Calculated properties

When the reaction Co(tmeda)Cl2* → Co(CH3N(CH2)CH2CH2N(CH3)CH3)Cl2* + H* on Si-terminated CoSi2(111) precovered with 2.7 N(CH3)2 per nm² (1.49 nm² cell, tmeda: tetramethylethylenediamine) is calculated with RPBE//rev-vdW-DF2 (remark: a bond is so stretched that an adsorbate may be little more than its pieces; includes a transfer of charge that depends on the cell, and is probably overstated; further bonds break past the saddle; the reactant is unbound in this method, so this means little), the activation barrier from the adsorbed reactant is 2.16 eV.
When the vacancy-H pair (V_Ag–H_i) in Ag (space group Fm-3m) is calculated with RPBE (remark: not checked against measurements), the formation energy relative to that of H's most stable site is 0.53 eV.